Calculated properties

lone bismuth atom on a free-standing one-layer 1T-ZrS₂ membrane with two S vacancies, one in each face and as near each other as possible by HSE06+rVV10 on r2SCAN+rVV10 geometries (remark: not checked against measurements; may not be converged; the empty opening is metastable; leaving the opening costs more) → activation energy for penetration of the sheet from the site where it lands 1.93 eV
titanium aluminide (P4/mmm, no. 123), interstitial N (Nᵢ), under 1 bar of N2, if no compound forms by PBEsol on rescaled r2SCAN geometries (remark: not checked against measurements; run without spin, though r2SCAN would give the crystal moments; beyond the dilute limit, so only a formal value) → log10 of the equilibrium concentration of dissolved N in atoms per host atom at 100 °C 29.1, log10 of the equilibrium concentration of dissolved N in atoms per host atom at 400 °C 14.0, log10 of the equilibrium concentration of dissolved N in atoms per host atom at 800 °C 7.1
amorphous In-Ga mixed oxide with a molar In-to-Ga ratio of 1:2, O atom (bonded to 1 In and 3 Ga; 3.86 Å from the defect) at an O vacancy holding two H (charge +2; as one H on metal and a hydroxyl; the missing O was bonded to 1 In and 2 Ga; nearest metals Ga at 1.8 Å, In at 2.1 Å, Ga at 2.2 Å, In at 3.3 Å and Ga at 3.6 Å) by HSE06 on r2SCAN geometries (remark: such values missed their lab check; a learned potential made the glass; the structure isn't a minimum in HSE06) → oxygen-17 quadrupolar coupling C_Q 4.53 MHz
tungsten interstitial in amorphous Ru₃₇Ta₃₇N₂₆, relaxed from the largest voids, mean over sites by r²SCAN (remark: a learned potential made the glass) → QTAIM charge of W at the equilibrium position 1.00 e, VB(W), relaxed site 14.3 Å3, magnetic moment of W at rest 0.0 μB, nearest-neighbour distance from W at its equilibrium position 2.05 Å